DFT results

Calculations on HMnCl3 in P-1 with PBEsol+DMFT (remark: not the ground state) yield a largest local d moment surviving at long times in the paramagnet of 4.869 μB and a max. instantaneous d moment of 4.881 μB.
With GGA-PBEsol, we obtain for Ga substituting for Cu in CuAlTe2 in I-42d (1 in 10) an energy of substitution of 1.3 eV.